Calculated properties

Calculations on Sc$_{4}$CoNi$_{2}$Rh (R$\bar{3}$m, No. 166) with r2SCAN yield an EFG asymmetry parameter η at the Rh site of 0.00.

With r2SCAN+rVV10, we obtain for C15H11Cl2NOS (P-1) a hole effective mass at 9° from [10$\bar{1}$] of 4.3 mₑ and a hole effective mass at 24° from [1$\bar{1}$1] of 13 mₑ.

Calculations on Y4SiCBi (Cmcm) with r2SCAN yield a real part of the dielectric function at 633 nm of 8.4 and an absorptive part ε$_{2}$ of the complex permittivity for 633 nm light of 12.

Calculations on CaY$_{2}$Sn$_{9}$ (P4/mmm, No. 123) with r2SCAN yield a mean atoms-in-molecules (AIM) charge on Ca of 1.33 e, a mean atoms-in-molecules (AIM) charge on Y of 1.57 e and a mean atoms-in-molecules (AIM) charge on Sn of -0.50 e.

Calculations on Li2AmSiO4 (I-42m) with r2SCAN yield an abs(m$_{spin}$) on Am (SOC) of 6.04 μB and a total spin magnetic moment with spin-orbit coupling of 6.87 μB per formula unit.

Calculations on YSc$_{2}$AgC (P4/mmm, No. 123) with r2SCAN yield a bulk modulus of 93 GPa.

With r2SCAN, we obtain for Pd6AgSb (P4/mmm) a bare Drude plasma energy of 4.49 eV, a Q$_{LSP}$ (−ε′/ε″) at 633 nm of 0.44, a solar absorptivity of the opaque material of 35 %, a luminous transmittance T$_{lum}$ for a 10 nm thin film of 24 %, a spectral extent of optical hyperbolicity of 0.00 eV and an interband ε$_{2}$ averaged over 800–2500 nm of 48.

With r2SCAN, we obtain for Ni$_{15}$CuAl$_{4}$ (P4/mmm, No. 123) a free-carrier plasma frequency of 3.67 eV, a √⟨v_F²⟩ of 3.07 ×10⁵ m/s, a ρλ of 13.2 ×10⁻¹⁶ Ω m², a lowest plasma frequency ω$_{p}$ of 3.06 eV, a ħω_p (max) of 3.94 eV and a figure of merit ρλ along the optimal transport axis of 11.3 ×10⁻¹⁶ Ω m².